Simulation summary

hafnium silicate (HfSiO4) (I4_1/amd), Na(Si)
functional: r2SCAN
d_NN(Na–O) at q = +3: 2.16 Å
Na dopant offset from the lattice site at q = +3: 1.69 Å
d_NN(Na–O) at q = +2: 2.05 Å
Na dopant offset from the lattice site at q = +2: 1.76 Å
d_NN(Na–O) at q = 0: 1.98 Å
Na dopant offset from the lattice site at q = 0: 1.46 Å